## SnSc4SbTe2 in P2/m, constrained to the Sc4SnAsTe2 lattice
r2SCAN meta-GGA results
average distance from each atom to its closest neighbor: 2.869 Å
average distance from the Sb site to its 6 nearest neighbors: 2.863 Å

## Ag3RhSr4 in R-3m, constrained to the Ca4RhAg3 lattice
r2SCAN meta-GGA results
average distance from each atom to its closest neighbor: 3.059 Å
average distance from the Sr site to its 14 nearest neighbors: 3.337 Å

## GeTiO3 in P4mm, constrained to the GeZrO3 lattice
HSE06 hybrid DFT results
average distance from each atom to its closest neighbor: 1.939 Å
average distance from the Ti site to its 5 nearest neighbors: 1.984 Å

## Ni5Co2Pt4 in Cm, on the lattice of Ni5Co2Cu4
DFT (PBEsol) results
average distance from each atom to its closest neighbor: 2.379 Å
average distance from the Pt site to its 12 nearest neighbors: 2.503 Å

## Al2NiPt2Ru3 in P4/mmm, strained +1.8% in shear between [001] and [110]
r2SCAN meta-GGA results
average distance from each atom to its closest neighbor: 2.576 Å
shortest Ru–X distance (X in the first shell): 2.548 Å
maximum distance from Ru to its first-shell neighbors: 2.773 Å

## Y4Ba3O9 in R3, under biaxial strain of +2% in the (10-10) plane, other dimensions fixed
DFT (PBEsol) results
average distance from each atom to its closest neighbor: 2.321 Å
shortest O–X distance (X in the first shell): 2.206 Å
maximum distance from O to its first-shell neighbors: 2.480 Å

## BiIn2Ni3 in P6/mmm, under biaxial strain of +2.25% in the (0001) plane, other dimensions fixed
r2SCAN meta-GGA results
average distance from each atom to its closest neighbor: 2.686 Å
shortest Bi–X distance (X in the first shell): 2.713 Å
maximum distance from Bi to its first-shell neighbors: 2.713 Å

## Ti8CoPd3 in P4/mmm, +3% biaxial strain in the (110) plane, other dimensions held
DFT (PBEsol) results
average distance from each atom to its closest neighbor: 2.702 Å
shortest Co–X distance (X in the first shell): 2.604 Å
maximum distance from Co to its first-shell neighbors: 2.657 Å

## TiLaNO2 in I2_12_12_1, under biaxial strain of +3% in the (001) plane, other dimensions fixed
r2SCAN meta-GGA results
average distance from each atom to its closest neighbor: 2.128 Å
shortest N–X distance (X in the first shell): 1.973 Å
maximum distance from N to its first-shell neighbors: 1.973 Å

## Re4Ta3Si in Pmmm, constrained to the V3Re4Si lattice
r2SCAN meta-GGA results
average distance from each atom to its closest neighbor: 2.567 Å
average distance from the Ta site to its 8 nearest neighbors: 2.616 Å

## Rb3KCa2Pb2 in Pm, +1.5% biaxial strain in the (100) plane, other dimensions held
r2SCAN meta-GGA results
average distance from each atom to its closest neighbor: 3.569 Å
shortest Rb–X distance (X in the first shell): 3.988 Å
maximum distance from Rb to its first-shell neighbors: 4.822 Å

## Sn4S6TeSe in Pm, constrained to the W4S6TeSe lattice
r²SCAN+D3(BJ) results
average distance from each atom to its closest neighbor: 2.458 Å
average distance from the Sn site to its 6 nearest neighbors: 2.722 Å

## In4SeS2 in R-3m, constrained to the Bi4SeS2 lattice
r²SCAN+rVV10 results
average distance from each atom to its closest neighbor: 2.931 Å
first-shell ⟨d⟩ at the In site: 2.935 Å

## Ga2Ni4La3 in C2/m, under biaxial strain of +1.6% in the (100) plane, other dimensions fixed
r2SCAN meta-GGA results
average distance from each atom to its closest neighbor: 2.624 Å
shortest Ni–X distance (X in the first shell): 2.451 Å
maximum distance from Ni to its first-shell neighbors: 3.250 Å

## monoclinic iron(III) niobate in P2/c, under biaxial strain of +2% in the (001) plane, other dimensions fixed
r2SCAN meta-GGA results
average distance from each atom to its closest neighbor: 1.935 Å
shortest Nb–X distance (X in the first shell): 1.894 Å
maximum distance from Nb to its first-shell neighbors: 2.211 Å

## AlV3 in Pm-3n, under biaxial strain of +1.5% in the (001) plane, other dimensions fixed
r2SCAN meta-GGA results
average distance from each atom to its closest neighbor: 2.455 Å
shortest V–X distance (X in the first shell): 2.364 Å
maximum distance from V to its first-shell neighbors: 2.981 Å